Calculated properties

We ran DFT-PBE on the (11-20) surface of AlGaMgO4 in R3m (7.9 Å film) and found that its electron affinity χ is 3.4 eV.

When a (010) film of NbMn (about 11 Å thick ({110} on the underlying cubic axes), with Ti for the outermost Mn) is calculated with DFT-PBE, the density of states N(E) averaged over approximately EF ± 0.2 eV is 1.085 states/eV per atom.

We ran LDA+U on ordered Na₀.₅Li₀.₅CuO₂ in P1̄ (remark: doubtful: it relaxed to a cell whose proportions differ from the given one's by over 8%) and found that its cell volume per atom is 10 Å3/atom.

When the (100) surface of CaMnSi in P4/nmm (5.8 Å film) is calculated with DFT-PBEsol, the density of states N(E) averaged over approximately EF ± 0.2 eV is 0.757 states/eV per atom, the spin polarisation near the Fermi level is 2.99 % and the maximum local spin moment is 2.134 μB.

We ran TPSS on Au substituting for W in Mo7W in Im-3m (1 in 4) (remark: doubtful: it includes the strain energy of another functional's geometry) and found that its substitutional energy is 1.4 eV.

When the ordered Cd₀.₅Hg₀.₅S₀.₅Se₀.₅(112̄0) surface in R3m (8.6 Å thin film) is calculated with HSE06+D3(BJ), the theoretical Eg is 1.9 eV.

When the CaMgH₄(1 0 0) surface in P2₁/m (11.5 Å thin film) is calculated with r²SCAN+D4 (remark: doubtful: it includes the strain energy of another functional's geometry), the E_surf is 0.9 J m-2.

When a (110)-oriented film of CuSn₄ (thickness ≈ 8 Å, Al substituted for the outermost Sn) is calculated with DFT-PBE (remark: doubtful), the density of states N(E) averaged over approximately EF ± 0.2 eV is 0.369 states/eV per atom.